DFT results

1. MgZnO2 (Pmc21), Mo on the Zn site, an ordered alloy: HSE06 (remark: this charge state isn't settled) d_NN(Mo–O) at q = +4 1.79 angstrom, Mo displacement from the ideal lattice site, charge state +4 0.23 angstrom, d_NN(Mo–O) at q = +3 1.80 angstrom, Mo displacement from the ideal lattice site, charge state +3 0.27 angstrom, d_NN(Mo–O) at q = +2 1.90 angstrom, Mo displacement from the ideal lattice site, charge state +2 0.31 angstrom